Computed values

Compound  Case  Functional  Remark  Smallest bonded Y–O distance [Å]  Longest Y–O bond [Å]  Y–Cl bond length to the adsorbate [Å]
fluorinated bixbyite Y2O3(111) slab with 3.1 bridge-site F atoms per nm² of surface  surface Y atom (bonded to 5 O, and to Cl of the adsorbate; 1.5 Å below the adsorbate-free surface's top heavy atom) beside reacted SiMe3Cl (split into C3H9Si (on O) and Cl (on Y)), areal coverage of 0.52 per square nanometer  r2SCAN+rVV10  other products may be lower  2.25  2.31  2.71